First-principles data

1. amorphous Si3N4 with 4.3 NH2 and 4.3 NH per nm², F atom (in a molecule with no bond to the surface; bonded to C; one of 6 alike) of intact adsorbed hexafluoroacetylacetone (enol), coverage 0.86 per nm²: r²SCAN ΔSCF on r²SCAN+rVV10 geometries (remark: not checked against measurements; one small patch, and a learned potential made the glass; the surface is metastable, as it has a lower form; at best metastable, as a reacted form is lower) initial-state part of the F 1s shift (relative to F bonded to C in gaseous Hhfac, a mean over 6 such atoms) -0.49 eV
2. am-HfO2 with a surface F concentration of 6.7 at./nm², F atom (bonded to Cl; F-Cl 1.70 Å) of intact adsorbed ClF3, adsorption density 0.84 nm⁻²: r²SCAN ΔSCF on r²SCAN+rVV10 geometries (remark: not checked against measurements; one small patch, and a learned potential made the glass; the surface is metastable, as it has a lower form; partly dissociated, with a bond stretched by over 18%; at best metastable, as a reacted form is lower) initial-state part of the F 1s shift (relative to F bonded to Cl in gaseous ClF3, 1.61 Å from its heavy neighbour) -1.82 eV